Simulation summary

Compound  Space group  Functional  Magnetic moment per atom [μB per atom]
Rb₂Pu₃ZrO₁₂  No. 8  r2SCAN  0.33